| formula | symmetry | method | result |
|---|---|---|---|
| BaPtAuIn | R3m | DFT (r2SCAN) | unscreened plasma energy of the conduction electrons 5.02 eV; smallest principal value of unscreened ħω_p 2.60 eV; energy of the lowest-lying plasmon 9.47 eV; Q<sub>LSP</sub> (−ε′/ε″) at 633 nm 0.81; solar absorptance at zero transmittance 40 %; fraction of daylight transmitted by a 10-nm-thick film 49 % |
| WNiRhPt3 | Cmcm | DFT (r2SCAN) | net magnetization 0.00 μ_B/atom |
| tetragonal (NH<sub>4</sub>)<sub>2</sub>CuCl<sub>4</sub>·2H<sub>2</sub>O | No. 136 | hybrid DFT (HSE06) | calculated electronic band gap 3.27 eV |
| monoclinic CoPtSb<sub>6</sub> | No. 12 | r²SCAN+rVV10 | magnitude of the Co spin magnetic moment with spin-orbit coupling 0.65 μB; total spin moment (SOC included) 0.74 μB per formula unit |
| monoclinic Na<sub>2</sub>C<sub>2</sub>O<sub>4</sub> | No. 14 | DFT (r2SCAN) | electron DOS mass m<sub>de</sub> 3.2 m_e; effective DOS N<sub>c</sub> (T = 300 K) 1.4e+20 per cm³; ΔE to next CB 0.13 eV; effective mass of a hole (m*<sub>h</sub>) 6.3 m_e; hole density-of-states effective mass 22 m_e; valence band effective density of states N<sub>v</sub> at 300 K 2.5e+21 per cm³ |
| hexagonal Y<sub>3</sub>RhAu<sub>2</sub>In<sub>3</sub> | No. 189 | DFT (r2SCAN) | ε<sub>1</sub> at 633 nm 4.5; imaginary part of the dielectric constant at a wavelength of 633 nm 22 |
| MgCuAg2 | I-4m2 | DFT (r2SCAN) | principal EFG component V<sub>zz</sub> at the Mg site 0.13 ×10²¹ V/m²; Mg-site field-gradient asymmetry parameter 0.00; magnitude of e²qQ/h at the Mg site 0.624 MHz; Mg NQR frequency ν<sub>NQR</sub> (highest line) 0.187 MHz; principal EFG component V<sub>zz</sub> at the Cu site 0.99 ×10²¹ V/m²; Cu-site field-gradient asymmetry parameter 0.00 |
| rhombohedral Y<sub>2</sub>SiTe | No. 166 | r²SCAN+rVV10 | yttrium 4d occupation number per atom 2.0; centre of gravity of the occupied Y 4d states with respect to the Fermi energy -2.34 eV; silicon 3p occupation number per atom 3.3; centre of gravity of the occupied Si 3p states with respect to the Fermi energy -1.28 eV; tellurium 5s occupation number per atom 1.7; centre of gravity of the occupied Te 5s states with respect to the Fermi energy -11.70 eV |
| monoclinic Na<sub>2</sub>Sn<sub>5</sub>Br<sub>12</sub> | No. 12 | r²SCAN+rVV10 | calculated smallest direct gap including spin–orbit coupling (SOC) 1.99 eV |
| tetragonal SrIrGe | No. 129 | r²SCAN+rVV10 | average interband ε₂ between 800 and 2500 nm 12 |
| monoclinic Na<sub>3</sub>Mg<sub>2</sub>WO<sub>6</sub> | No. 12 | r²SCAN+U | first-neighbor distance r(W–O) 1.94 Å; first-neighbor distance r(Mg–O) 2.09 Å; first-neighbor distance r(Na–O) 2.34 Å |
| tetragonal Y<sub>2</sub>RhCu | No. 123 | DFT (r2SCAN) | mean Bader effective charge Q<sub>B</sub> of Y 1.57 e; mean Bader effective charge Q<sub>B</sub> of Rh -1.85 e; mean Bader effective charge Q<sub>B</sub> of Cu -1.28 e |
| monoclinic KSeCN | No. 14 | r²SCAN+rVV10 | selenium 4p occupation number per atom 4.4; normalized first moment of the occupied Se 4p projected density of states about the VBM -1.47 eV |
| orthorhombic CaMg<sub>3</sub>Ag | No. 65 | DFT (r2SCAN) | mean Bader effective charge Q<sub>B</sub> of Ca 1.30 e; mean Bader effective charge Q<sub>B</sub> of Mg 0.63 e; mean Bader effective charge Q<sub>B</sub> of Ag -3.20 e |
| orthorhombic Sr<sub>2</sub>VN<sub>3</sub> | No. 64 | DFT (r2SCAN) | effective mass of electrons along the crystallographic a axis 0.36 m_e; m<sub>e</sub>* along c 1.4 m_e; electron effective mass m<sub>e</sub>* along the b direction 3.6 m_e |
| tetragonal K<sub>2</sub>AgNbO<sub>4</sub> | No. 82 | r²SCAN + spin-orbit coupling | r2SCAN-calculated gap including spin-orbit effects 2.44 eV |